When RhPt (R-3m) is calculated with vdW-DF-C09, the mean density of states in a window of roughly ±0.2 eV centred on EF is 1.682 states/eV per atom and the mean Fermi velocity ⟨vF⟩ is 4.281 10⁵ m/s.

When SrPbTi2O6 (P4/mmm) (-1% biaxial strain in the (001) plane) is calculated with r2SCAN+rVV10 (remark: doubtful), the harmonic average of the effective mass of holes over crystal directions is 0.841 m₀.